{"compound": "ordered AlP0.75As0.25(11-20) slab", "space_group": "P3m1, No. 156", "system": "9.7 Å thick film", "method": "MS-PBEl", "calculated band gap [eV]": 2.06}
{"compound": "Hf3TaS2Te6", "space_group": "P2/m, No. 10", "method": "HISS+SOC", "calculated band gap [eV]": 0.00}
{"compound": "Sc2Pd2Ge(110) slab", "space_group": "C2/c, No. 15", "system": "9.5 Å thick film", "method": "r2SCAN meta-GGA", "calculated band gap [eV]": 0.00}
{"compound": "Ca3Cu2O4Br2", "space_group": "I4/mmm", "system": "sheet, 2 layers", "method": "HSE06+D3(BJ)", "calculated band gap [eV]": 0.00}
{"compound": "La3Bi2Te(11-20) slab", "space_group": "P-3m1, No. 164", "system": "6.9 Å thick film", "method": "DFT (PBEsol)", "calculated band gap [eV]": 0.00}
{"compound": "copper(II) hexafluorozirconate(001) slab", "space_group": "C2/m, No. 12", "system": "12.4 Å thick film", "method": "HSE06 hybrid DFT", "remark": "doubtful", "calculated band gap [eV]": 4.44}
{"compound": "C49-titanium disilicide(110) slab", "system": "17.0 Å thick film", "method": "HSE06 hybrid DFT", "calculated band gap [eV]": 0.00, "experiment": "bulk TiSi2 (C49, Cmcm): band gap = 0 eV (metallic, no gap)"}
{"compound": "ZrMoO4", "space_group": "I41/amd", "system": "(110) surface, 7.0 Å film", "method": "HSE06 hybrid DFT", "remark": "doubtful: two programs disagree under PBEsol", "calculated band gap [eV]": 2.51}
{"compound": "GdAl2Si2", "space_group": "P-3m1", "system": "(11-20) surface, 8.3 Å film", "method": "r2SCAN meta-GGA", "calculated band gap [eV]": 0.00}
{"compound": "LaRuZn", "space_group": "P-62m, No. 189", "method": "DFT (PBEsol)", "calculated band gap [eV]": 0.00}
{"compound": "Pb4SnSe2Te3(100) slab", "space_group": "I4mm, No. 107", "system": "6.7 Å thick film", "method": "HSEsol", "calculated band gap [eV]": 0.50}
{"compound": "SrPdZnSn2", "system": "film, in (100) orientation,, ~9 Å thick, indexed on the ordered crystal's axes, outermost Pd replaced by Ni", "method": "HSE06 hybrid DFT", "calculated band gap [eV]": 0.00}
{"compound": "Hf2ZrTaSe8", "space_group": "Pm", "system": "sheet, 1 layer", "method": "rev-vdW-DF2", "calculated band gap [eV]": 0.00}
{"compound": "tetragonal potassium borohydride(100) slab", "system": "9.3 Å thick film", "method": "HSE06 hybrid DFT", "calculated band gap [eV]": 6.49}
{"compound": "L12 Cu3Al", "space_group": "Pm-3m", "method": "vdW-DF3-opt2", "calculated band gap [eV]": 0.00}
{"compound": "Hf2Zr2PtAu3", "space_group": "I4mm, No. 107", "method": "r2SCAN+SOC", "calculated band gap [eV]": 0.00}
{"compound": "NbPt2(100) slab", "space_group": "Immm, No. 71", "system": "7.0 Å thick film", "method": "HSE03+SOC", "calculated band gap [eV]": 0.00}
{"compound": "K2CdSnS4(100) slab", "space_group": "I-4, No. 82", "system": "14.5 Å thick film", "method": "DFT-LDA", "calculated band gap [eV]": 1.76, "experiment": "bulk K2CdSnS4 (monoclinic): band gap = 2.2 eV"}
{"compound": "YIr2GaSi(100) slab", "space_group": "P4/nmm, No. 129", "system": "6.1 Å thick film", "method": "DFT (PBEsol)", "calculated band gap [eV]": 0.00}
{"compound": "CaZn", "space_group": "Pm-3m", "system": "(110) surface, 15.3 Å film", "method": "HSE06 hybrid DFT", "calculated band gap [eV]": 0.00}
{"compound": "Au2Sb(0001) slab", "space_group": "P63/mmc, No. 194", "system": "8.6 Å thick film", "method": "HSE06 hybrid DFT", "calculated band gap [eV]": 0.00}
{"compound": "HfZrSi2O8", "space_group": "I-4m2", "method": "HSE06 hybrid DFT", "calculated band gap [eV]": 6.62}
{"compound": "CuAsO2", "space_group": "C2", "method": "rSCAN", "calculated band gap [eV]": 2.18}
{"compound": "Ni3Pt", "space_group": "P63/mmc, No. 194", "method": "HSE06 hybrid DFT", "calculated band gap [eV]": 0.00}